Computed values

## rock-salt magnesium monoxide, Pb_Mg, charge +1, spin 1/2, about Oh symmetry, nucleus: Pb with 6 O at 2.24 Å, part of the defect and with the most spin
DD-PBE0 on HSE06 geometries results
remark: the isotropic part lacks core polarization
Fermi-contact hyperfine coupling of ²⁰⁷Pb: 43097 MHz
b for ²⁰⁷Pb (A∥ = a + 2b): 0.00 MHz